First-principles data

With SevenNet-0 (machine-learned potential), we obtain for cubic SnRbI₃ a formation energy of -1.0 eV per atom.
Calculations on Co₂MgO₃ in P3m1 with LDA+U (remark: not the ground state) yield a volume of 12 Å³ per atom.
With CHGNet 0.3.0 (machine-learned potential), we obtain for WTiO₄ in Cmmm (-1.2% biaxial strain in the (001) plane) (remark: doubtful: it relaxed to a cell whose proportions differ from the given one's by over 8%) a volume of 11 Å³ per atom.
With MACE-MPA-0 (machine-learned potential), we obtain for RuRh2CoAl4 in P4mm (-1.5% biaxial strain in the (001) plane) a volume of 13 Å³ per atom.
With PET-MAD-S 1.6 (machine-learned potential), we obtain for ordered Ga₀.₅Al₀.₅N in R3m a volume of 11 Å³ per atom.
Calculations on ZnTe in F-43m (+2% biaxial strain in the (001) plane) with PBE+D3(BJ) (remark: doubtful) yield a mean electronic relative permittivity of 8.961. In experiments on unstrained ZnTe (sphalerite, F-43m), the electronic permittivity is 7.28.
With GGA-PBEsol, we obtain for ordered MgS₀.₅Se₀.₅ in P3m1 a calculated band gap of 2.5 eV.
With GGA-PBE, we obtain for SiO2 in P6222 (at 2 GPa) a change in volume of -1.484 %.
With GGA-PBEsol, we obtain for MoWCd₂O₈ in P2 (+2.4% uniaxial strain along [001]) (remark: doubtful) a hole mass (harmonic mean over directions) of 1.656 m_e.
With HSE, we obtain for a 2D sheet of Pb₄AgO₄Cl (+1% biaxial strain in its plane) an electron affinity of 2.5 eV.
With r²SCAN, we obtain for InBPSb in R3m (at 3 GPa) a bulk modulus of 90 GPa.
With GGA-PBEsol, we obtain for CaSrO4 in I422 (-1.5% uniaxial strain along [001]) a mean transverse strain of 0.218 %.